DFT results

We ran PET-OMat-S (machine-learned potential) on Ga3AlSb2As2 (space group Fmm2) and found that its elastic-constant Debye temperature TD is 288.9 K.
When BeRb₂Cs₂P₂ (space group R3̄m) is calculated with BEEF-vdW, the c33 is 28.54 GPa, the c44 is 3.65 GPa, the polycrystalline Poisson's ratio ν (Hill average) is 0.319, the polycrystalline longitudinal sound velocity is 2.677 km s⁻¹, the transverse elastic wave velocity in the polycrystal is 1.381 km s⁻¹ and the elastic-constant Debye temperature TD is 134.2 K.
When In₃VNb₂Hf₆ (space group Cmmm) is calculated with PBEsol+SOC, the electronic density of states near the Fermi level (within about 0.4 eV) is 0.974 states/eV per atom and the largest magnitude of the atomic orbital moment μL is 0.079 Bohr magnetons.
We ran LDA on CsAsTe₂ (space group R3m) and found that its volume is 33 Å^3/atom.
We ran r2SCANh on VCa₅O₆ (space group C2/m) (uniaxial ε_[010] = +2%, ε⊥ = 0) (remark: not the ground state) and found that its net spin moment is 0.2 μB per atom.
When YAlSn (space group P-6m2) is calculated with HSE, the volume is 24 Å^3/atom.
We ran LDA on CrB-type ScSi (ε_[010] = -3%, uniaxial) and found that its softest optical mode frequency at q = 0 (negative if unstable) is 199.3 cm-1.
We ran rev-vdW-DF2+SOC on PtMn (space group P4/mmm) and found that its largest magnitude of the atomic orbital moment μL is 0.037 Bohr magnetons.
When HfB (space group Cmcm) is calculated with LDA, the electronic density of states near the Fermi level (within about 0.2 eV) is 0.601 states/eV per atom and the ⟨vF⟩ is 3.910 10⁵ m/s.
When AcCsTeSe (space group R3m) is calculated with MGGAC, the CBM effective mass is 0.60 mₑ.
When Mg₄BeSe₃Te₂ (space group Imm2) is calculated with r²SCAN (remark: doubtful), the reciprocal of the direction-averaged inverse hole effective mass is 0.805 mₑ.
When Al6AsP3Sb2 (space group P1) is calculated with LDA (remark: doubtful), the reciprocal of the direction-averaged inverse hole effective mass is 0.404 mₑ.
We ran PET-MAD-S 1.6 (machine-learned potential) on Cd4SSeTe2 (space group P3m1) and found that its c44 is 12.48 GPa, its polycrystalline Poisson's ratio ν (Hill average) is 0.349, its polycrystalline longitudinal sound velocity is 3.413 km s⁻¹, its transverse elastic wave velocity in the polycrystal is 1.644 km s⁻¹ and its elastic-constant Debye temperature TD is 175.2 K.
We ran r²SCAN on YLaRb₂O₄ (space group P2/m) and found that its volume is 18 Å^3/atom.
We ran HSE06+D3 on In₂Se₂BrI (space group Cm) and found that its softest optical mode frequency at q = 0 (negative if unstable) is 26.88 cm-1.
When Pd₂Fe₂Cr (space group Fmmm) is calculated with LDA (remark: doubtful: it includes the strain energy of another functional's geometry), the energy of mixing ΔE_mix (reference states: Cr₃Pd₂ and Fe₃Pd₂, both in space group I4/mmm) is 21.77 meV/atom.
We ran r²SCAN on Zn₃CdSeTe₃ (space group Amm2) and found that its ρ_calc is 5.570 g/cm³, its average distance from each atom to its closest neighbor is 2.609 Å, its lattice constant a is 4.324 Å, its b lattice parameter is 8.665 Å, its length of lattice vector c is 12.26 Å and its average distance from the Cd site to its 4 nearest neighbors is 2.751 Å.
We ran PET-OMat-S (machine-learned potential) on WV₄Ta (space group F4̄3m) and found that its polycrystalline longitudinal sound velocity is 5.425 km s⁻¹, its transverse elastic wave velocity in the polycrystal is 2.702 km s⁻¹ and its elastic-constant Debye temperature TD is 368.4 K.
When La4O4BrClI2 (space group I4mm) is calculated with GGA-PBEsol (remark: doubtful: it relaxed to a cell whose proportions differ from the given one's by over 8%), the CBM effective mass is 0.77 mₑ.
When AlGa₂P₂Sb (space group I4̄m2) (under 3 GPa pressure) is calculated with AM05, the calculated Eg is 0.6 eV.
We ran HSE on BiAgOTe (space group P4/nmm) and found that its calculated Eg is 0.6 eV.
We ran PET-OMat-S (machine-learned potential) on La3Zn2Ga (space group Cmmm) and found that its volume is 27 Å^3/atom.
We ran EAM (force field) on AlTiAu₂ (space group Fm3̄m) and found that its softest optical mode frequency at q = 0 (negative if unstable) is 79.48 cm-1.
When CdI2-type VTe₂ (-4.5% (0001) biaxial strain) is calculated with r2SCAN+D3(BJ), the net spin moment is 0.5 μB per atom.